Crystal & Space group & Method & Formation energy referenced to the I4̄2d phases of Al₂PBi and Ga₂PBi [meV per atom] \\
\hline
AlGaPBi & No. 9 & HSE & 2.843 \\